1. Y6Bi17WO36 (P1), element: Bi: r2SCAN, initial state alone site-averaged Bi 4f7/2 BE (initial-state approximation) 157.31 eV, range of initial-state Bi 4f7/2 binding energies across sites 1.37 eV
2. Bi2SbSe3 (No. 164), element: Bi: r2SCAN, initial state alone site-averaged Bi 4f7/2 BE (initial-state approximation) 158.12 eV, range of initial-state Bi 4f7/2 binding energies across sites 0.03 eV